We ran r2SCAN meta-GGA on hexagonal LaPdP (space group P6₃/mmc, #194) and found that its critical temperature for superconductivity with Coulomb parameter μ* = 0.10 is 0.00 K and its critical temperature for superconductivity with Coulomb parameter μ* = 0.16 is 0.00 K.